rhombohedral La6WO12 [R-3, No. 148] by r2SCAN's bands fitted to HSE06's (with spin-orbit coupling) → HSE06+SOC band gap of the bands used 4.49 eV
orthorhombic Ba2Sc2O5 [Ima2, No. 46], (310) facet by r²SCAN → surface energy 1.11 J m-2
triclinic CrTi2O5 [P-1, No. 2] by r2SCAN+U → mean free path at which the normalized cumulative κ_ph reaches 0.5 at 300 K in r²SCAN+U BTE calculations 60.2 nm, four-phonon scattering fraction for heat-carrying modes at 300 K from the Boltzmann transport equation with r2SCAN+U 3.1 %, proportion of r2SCAN+U κ_lat remaining with grain-boundary scattering in 50 nm grains at 300 K 48.7 %
orthorhombic Pr3Sn5 [Cmcm, No. 63], (111) facet by r²SCAN → surface energy 0.58 J m-2
Rb2HgSnTe4 [I-42m] by r²SCAN → modulus of rigidity (G) 10 GPa, elastic modulus 24 GPa
orthorhombic NdIr2B2 [Fddd, No. 70] by time-dependent r2SCAN → energy of the dominant peak in the electron energy-loss spectrum from time-dependent DFT 31.1 eV
Fe2SiO4 [Pnma], double counting: following, kelvin: 600 by PBEsol+DMFT at 600 K, paramagnetic → band gap of the paramagnetic state from DMFT 3.4 eV, largest screened local moment along one axis from paramagnetic DMFT 3.88 Bohr magnetons, largest equal-time local moment along one axis in DMFT 3.90 Bohr magnetons
hexagonal CuSb [P6_3/mmc, No. 194] by r2SCAN, at 300 K with vibrations → phonon-corrected volume V at 300 K from the r2SCAN meta-GGA 19.58 Å^3/atom